compound, symmetry, case, functional, remark, result
β-K2CO3, C2/c, holes, HSE06 + SOC, "The holes are so heavy that they may hop rather than move in bands, which the calculation assumes", Seebeck coefficient at 600 K (doping 1e+18 per cm³) 819 μV/K; Seebeck coefficient at 600 K (doping 1e+19 per cm³) 621 μV/K; Seebeck coefficient at 600 K (doping 1e+20 per cm³) 422 μV/K; Seebeck coefficient at 600 K (doping 1e+21 per cm³) 222 μV/K
double perovskite La2MgTiO6, -, n-type conduction, HSE06 + SOC, -, Seebeck coefficient at 600 K (doping 1e+18 per cm³) -776 μV/K; Seebeck coefficient at 600 K (doping 1e+19 per cm³) -578 μV/K; Seebeck coefficient at 600 K (doping 1e+20 per cm³) -382 μV/K; Seebeck coefficient at 600 K (doping 1e+21 per cm³) -199 μV/K
AgGeSiP3, Cm, electrons, r²SCAN + SOC, "The undoped crystal's own electrons and holes change the coefficient by 10 μV/K or more up to 10²⁰ per cm³ at 300 K, up to 10²⁰ at 600 K and up to 10²⁰ at 900 K, and the second set's often at heavier doping and lower temperature too. Those values hang on the overlap, and on giving electrons and holes the same relaxation time. r2SCAN can close a real gap. HSE06 gives these bands a gap of 0.31 eV", Seebeck coefficient at 600 K (doping 1e+18 per cm³) -51 μV/K; Seebeck coefficient at 600 K (doping 1e+19 per cm³) -59 μV/K; Seebeck coefficient at 600 K (doping 1e+20 per cm³) -114 μV/K; Seebeck coefficient at 600 K (doping 1e+21 per cm³) -86 μV/K
orthorhombic CuScZrS4, "Imma, No. 74", n-type conduction, HSE06 + SOC, -, Seebeck coefficient at 600 K (doping 1e+18 per cm³) -432 μV/K; Seebeck coefficient at 600 K (doping 1e+19 per cm³) -242 μV/K; Seebeck coefficient at 600 K (doping 1e+20 per cm³) -98 μV/K